When BeP2 (P41212) is calculated with r2SCAN meta-GGA, the elastic constant (C11) is 162 GPa, the elastic constant (C12) is 62.7 GPa, the elastic constant (C13) is 46.3 GPa, the elastic constant (C33) is 155 GPa, the elastic constant (C44) is 68.5 GPa and the elastic constant (C66) is 91.0 GPa.
When orthorhombic BeSiN$_2$ is calculated with r2SCAN meta-GGA, the elastic constant (C11) is 528 GPa, the elastic constant (C12) is 125 GPa, the elastic constant (C13) is 79.6 GPa, the elastic constant (C22) is 490 GPa, the elastic constant (C23) is 78.7 GPa and the elastic constant (C33) is 543 GPa.
We ran r2SCAN meta-GGA on BaNb2N4 (Cc) and found that its elastic constant (C44) is 30.4 GPa, its elastic constant (C55) is 31.0 GPa, its elastic constant (C66) is 22.3 GPa, its elastic constant (C15) is 3.2 GPa, its elastic constant (C25) is -3.6 GPa and its elastic constant (C35) is -0.2 GPa.
When Al$_3$AsTe$_3$ (Cm, no. 8) is calculated with r2SCAN+rVV10 and r2SCAN, the elastic constant (C46) is 6.4 GPa.
We ran r2SCAN+U and HSE06 on Sr2YCu2CoO7 (Ima2) and found that its elastic constant (C44) is 67.4 GPa, its elastic constant (C55) is 49.6 GPa and its elastic constant (C66) is 51.0 GPa.
When Sn$_4$OF$_6$ (P2$_1$2$_1$2$_1$, no. 19) is calculated with r2SCAN meta-GGA, the elastic constant (C11) is 26.2 GPa, the elastic constant (C12) is 10.7 GPa, the elastic constant (C13) is 7.6 GPa, the elastic constant (C22) is 21.3 GPa, the elastic constant (C23) is 4.1 GPa and the elastic constant (C33) is 27.6 GPa.
We ran r2SCAN+rVV10 and r2SCAN on LiI (P63mc) and found that its elastic constant (C11) is 24.5 GPa, its elastic constant (C12) is 14.2 GPa, its elastic constant (C13) is 12.4 GPa, its elastic constant (C33) is 27.1 GPa and its elastic constant (C44) is 4.8 GPa.
When Ca11Mn2N10 (Cm) is calculated with r2SCAN and HSE06, the elastic constant (C44) is 22.0 GPa, the elastic constant (C55) is 20.7 GPa, the elastic constant (C66) is 29.3 GPa, the elastic constant (C15) is -8.1 GPa, the elastic constant (C25) is -4.8 GPa and the elastic constant (C35) is -3.8 GPa.
When Ag2B2Se3S (C2) is calculated with r2SCAN meta-GGA, the elastic constant (C44) is 18.7 GPa, the elastic constant (C55) is 24.0 GPa, the elastic constant (C66) is 26.2 GPa, the elastic constant (C15) is -11.1 GPa, the elastic constant (C25) is 5.3 GPa and the elastic constant (C35) is -0.5 GPa.
When Mg2InTaO6 (R3) is calculated with r2SCAN meta-GGA, the elastic constant (C11) is 302 GPa, the elastic constant (C12) is 127 GPa, the elastic constant (C13) is 101 GPa, the elastic constant (C33) is 274 GPa, the elastic constant (C44) is 83.2 GPa and the elastic constant (C14) is 9.9 GPa.
We ran r2SCAN meta-GGA on InB$_3$O$_6$ (C2, no. 5) and found that its elastic constant (C46) is -4.2 GPa.
When NaZn(CO$_3$)(OH) (Pc, no. 7) is calculated with r2SCAN meta-GGA, the elastic constant (C44) is 26.5 GPa, the elastic constant (C55) is 12.1 GPa, the elastic constant (C66) is 17.8 GPa, the elastic constant (C15) is -1.2 GPa, the elastic constant (C25) is 0.7 GPa and the elastic constant (C35) is -0.8 GPa.
When Zn$_2$GeSe$_4$ (I$\bar{4}$, no. 82) is calculated with r2SCAN meta-GGA, the elastic constant (C11) is 68.8 GPa, the elastic constant (C12) is 39.5 GPa, the elastic constant (C13) is 30.5 GPa, the elastic constant (C33) is 64.8 GPa, the elastic constant (C44) is 33.1 GPa and the elastic constant (C66) is 43.7 GPa.
We ran r2SCAN meta-GGA on CaAl$_2$SiO$_6$ (C2, no. 5) and found that its elastic constant (C46) is 17.1 GPa.
We ran r2SCAN meta-GGA on Mg2SeS (I-42d) and found that its elastic constant (C11) is 69.0 GPa, its elastic constant (C12) is 47.6 GPa, its elastic constant (C13) is 47.7 GPa, its elastic constant (C33) is 68.7 GPa, its elastic constant (C44) is 29.0 GPa and its elastic constant (C66) is 28.7 GPa.
When MgZnSe$_2$ (Pmn2$_1$, no. 31) is calculated with r2SCAN+rVV10 and r2SCAN, the elastic constant (C44) is 31.8 GPa, the elastic constant (C55) is 30.7 GPa and the elastic constant (C66) is 12.8 GPa.
We ran r2SCAN meta-GGA on Nb3Sb(PO4)6 (R3) and found that its elastic constant (C15) is -3.0 GPa.
We ran r2SCAN meta-GGA on Zn$_3$Ga$_2$Se$_6$ (R3, no. 146) and found that its elastic constant (C11) is 77.9 GPa, its elastic constant (C12) is 30.8 GPa, its elastic constant (C13) is 23.1 GPa, its elastic constant (C33) is 109 GPa, its elastic constant (C44) is 23.8 GPa and its elastic constant (C14) is 0.1 GPa.
We ran r2SCAN meta-GGA on Cu$_2$ZnSiSe$_2$S$_2$ (C2, no. 5) and found that its elastic constant (C46) is 0.8 GPa.
When Mn$_3$SiS$_2$F$_6$ (C2, no. 5) is calculated with r2SCAN+U and HSE06, the elastic constant (C11) is 70.4 GPa, the elastic constant (C12) is 61.4 GPa, the elastic constant (C13) is 49.0 GPa, the elastic constant (C22) is 86.6 GPa, the elastic constant (C23) is 49.7 GPa and the elastic constant (C33) is 109 GPa.
We ran r2SCAN meta-GGA on LaY3Sc4O12 (Pm) and found that its elastic constant (C46) is -3.6 GPa.
We ran r2SCAN+rVV10 and r2SCAN on K$_7$TaAs$_4$ (Pmn2$_1$, no. 31) and found that its elastic constant (C44) is 14.0 GPa, its elastic constant (C55) is 12.6 GPa and its elastic constant (C66) is 0.8 GPa.
We ran r2SCAN+U and HSE06 on LaCoIrO$_6$ (P312, no. 149) and found that its elastic constant (C11) is 246 GPa, its elastic constant (C12) is 128 GPa, its elastic constant (C13) is 108 GPa, its elastic constant (C33) is 190 GPa, its elastic constant (C44) is 55.5 GPa and its elastic constant (C15) is -22.3 GPa.
We ran r2SCAN meta-GGA on bismuth zinc oxyborate (Bi2ZnB2O7) (Pba2) and found that its elastic constant (C44) is 58.8 GPa, its elastic constant (C55) is 57.8 GPa and its elastic constant (C66) is 48.6 GPa.